Simulation summary

crystal; space group; theory; result
Ba2PaSb3; No. 12; HSE06; "theoretical direct gap Eg^dir 1.10 eV; theoretical Eg^SOC 0.89 eV"
SrGe; P212121; PBEsol; K0 39 GPa